ScCu3In2O6 in C2/m, +1.5% uniaxial strain along [010] by DFT-PBEsol => strain energy per atom 1.259 meV per atom, uniaxial stress (+ tensile, − compressive) 2.104 GPa
ordered Ta0.5Nb0.5O2 in P21/c, +3% uniaxial strain along [100] by SevenNet-0 (machine-learned potential) => strain energy per atom 4.212 meV per atom, uniaxial stress (+ tensile, − compressive) 3.795 GPa
MgGeO3 in C2/m, +0.75% uniaxial strain along [100] by PET-MAD-S 1.6 (machine-learned potential) => strain energy per atom 0.275 meV per atom, uniaxial stress (+ tensile, − compressive) 1.066 GPa
Co4NiSi10 in I4/m, -0.75% biaxial strain in the (001) plane by GFN1-xTB (tight binding) => strain energy per atom 0.664 meV per atom, average in-plane stress (tensile positive) -1.092 GPa
Fe5Ni in C2/m, -1.2% uniaxial strain along [010] by PET-OMat-S (machine-learned potential) => strain energy per atom 0.445 meV per atom, uniaxial stress (+ tensile, − compressive) -1.047 GPa
hexagonal diamond Si in P63/mmc, +0.5% uniaxial strain along [1-100] by PET-OMat-S (machine-learned potential) => strain energy per atom 0.285 meV per atom, uniaxial stress (+ tensile, − compressive) 0.864 GPa
Ti2Fe4SnC in P4/mmm, -1.2% biaxial strain in the (100) plane by DFT-PBE (remark: doubtful: it includes the strain energy of another functional's geometry) => strain energy per atom 17.28 meV per atom
Pb2GaSbO6 in P4/mmm, +2.25% uniaxial strain along [110] by DFT-PBEsol => strain energy per atom 4.630 meV per atom, uniaxial stress (+ tensile, − compressive) 5.426 GPa
TiNbMoSi6 in P2, -1.2% biaxial strain in the (001) plane by PET-OMAD-S (machine-learned potential) => strain energy per atom 5.035 meV per atom, average in-plane stress (tensile positive) -4.981 GPa
SnSi3 in P3m1, +3.6% uniaxial strain along [1-100], other dimensions held by DFT-r2SCAN => strain energy per atom 13.64 meV per atom, uniaxial stress (+ tensile, − compressive) 4.987 GPa
ordered ZnGa0.5Al1.5O4 in Cm, +3% uniaxial strain along [010] by DFT-PBEsol => strain energy per atom 4.244 meV per atom, uniaxial stress (+ tensile, − compressive) 4.600 GPa
Ni2PClBr2, two-dimensional crystal, +1.5% uniaxial strain in its plane, at right angles to a shortest lattice vector by MACE-MPA-0 (machine-learned potential) => strain energy per atom 0.504 meV per atom, uniaxial stress (tension positive) 0.384 N/m
VSi in Amm2, -0.5% uniaxial strain along [001] by MACE-MPA-0 (machine-learned potential) (remark: doubtful: it relaxed to a cell whose proportions differ from the given one's by over 8%) => strain energy per atom 0.079 meV per atom, uniaxial stress (+ tensile, − compressive) -0.387 GPa
ordered ZnSe0.5Te0.5 in P3m1, +1.5% biaxial strain in the (11-20) plane by PET-OMat-S (machine-learned potential) => strain energy per atom 3.255 meV per atom, average in-plane stress (tensile positive) 1.299 GPa
AgCuGa2Se4 in I-4, +1% biaxial strain in the (001) plane by DFT-PBE => strain energy per atom 0.908 meV per atom, average in-plane stress (tensile positive) 0.607 GPa
GeSi2O6 in C2, +1.6% uniaxial strain along [001] by DFT-PBEsol => strain energy per atom 0.842 meV per atom, uniaxial stress (+ tensile, − compressive) 1.448 GPa